Nb2 Sn1 Ta1 (P4$_{2}$/mmc) by DFT-r2SCAN → volume-normalised absorption cross-section of a small spherical particle in water over 400–700 nm 11 μm²/μm³, volume-normalised absorption cross-section of a small spherical particle in water over 700–1350 nm 4.6 μm²/μm³